Simulation summary

- Re3MoO12 (Im-3m): revPBE (remark: doubtful) mean density of states in a window of roughly ±0.4 eV centred on E_F 0.200 states/eV per atom
- Cd3Al (P4/mmm), keeping the Ga3Al lattice: PBE+SOC (remark: doubtful) average v_F 11.53 10⁵ m/s
- Hg2Zn6S7Se (P3m1), +2% biaxial strain in the (11-20) plane: PBE lattice parameter a 3.997 Å, lattice parameter c 26.68 Å, calculated density 5.028 g/cm³, mean NN distance 2.409 Å, distance from sulfur to the closest atom in its first coordination shell 2.371 Å, maximum distance from S to its first-shell neighbors 2.586 Å
- AgCu2Sb (P3m1), +0.75% axial strain in the [11-20] direction: MACE-MPA-0 (machine-learned potential) volume 17.8 Å^3/atom
- Ru2CoNiAl4 (Cmmm), (001)-plane biaxial strain: -1%: r2SCAN volume 12.3 Å^3/atom
- Pb2SnHf3O9 (P-3m1): PBE+U hole effective mass m_h* harmonically averaged over directions 0.488 m0
- HfSi2O6 (C222): PBE calculated energy gap 5.07 eV
- Al3NAs2 (P3m1): PBE volume 18.8 Å^3/atom
- InBiGaAlSb4 (Aem2), -3% biaxial strain in the (100) plane: PBEsol volume 32.9 Å^3/atom
- Sc3Ti2N3O4 (Immm): SevenNet-l3i5 (machine-learned potential) formation energy -2.22 eV per atom
- ordered Sc0.6Al0.4N (C2/m), (100)-plane biaxial strain: +3%: PBEsol volume 10.6 Å^3/atom
- PbCdSe2 (R-3m): revPBE (remark: without LO-TO splitting) ω_max(Γ) 143 1/cm
- ordered MgS0.875Se0.125 (P3m1), +0.5% axial strain in the [0001] direction: PBEsol lattice parameter a 4.019 Å, lattice parameter c 26.32 Å, calculated density 2.245 g/cm³, mean NN distance 2.456 Å, distance from sulfur to the closest atom in its first coordination shell 2.446 Å, maximum distance from S to its first-shell neighbors 2.456 Å
- Ag5HgSbO6 (P-31c): PBE+D3 (remark: doubtful: it includes the strain energy of another functional's geometry) formation energy -0.54 eV per atom
- Ba2TiRuO6 (Fm-3m): PBEsol Hill shear modulus 107.5 GPa, isotropic Young's modulus in the Voigt–Reuss–Hill (VRH) scheme 269.6 GPa, Poisson's ratio (Hill) 0.254, polycrystalline longitudinal sound velocity 6.938 km s⁻¹, transverse elastic wave velocity in the polycrystal 3.986 km s⁻¹, Debye temperature Θ_D from the average sound velocity 564.2 K
- Fe3Ni4 (C2/m), -1% biaxial strain in the (100) plane: EAM (force field) volume 10.5 Å^3/atom